Calculated properties

Calculations on the (101) Ba₃GeO₅ surface (space group I4/mcm, No. 140) (half a layer of O termination above O and Ba) with r²SCAN yield an outward relaxation of surface O atoms relative to the slab center of -0.43 Å.